r²SCAN+rVV10 gives HfC2N4(001) surface (Pbcn) a specific surface energy of 0.67 J m-2.
r²SCAN+rVV10 gives the (10-11) surface of Bi3OTe3 (P63/m) (another cut) a specific surface energy of 0.47 J m-2.